First-principles data

α-Ga2O3 [R-3c], -2.4% biaxial strain in the (0001) plane by GFN1-xTB (tight binding) => elastic strain energy 11.72 meV per atom, half-trace of the in-plane stress tensor (compression negative) -7.719 GPa